{"compound": "monoclinic ZrO2", "space_group": "P21/c", "system": "Ni on Zr's site, charge 0, spin 1, about C1 symmetry", "method": "hybrid DFT (HSE06)", "remark": "a lower, rearranged state exists", "sum of Ni atomic spin populations [electrons]": 1.02, "sum of O atomic spin populations [electrons]": 0.99, "sum of Zr atomic spin populations [electrons]": -0.01}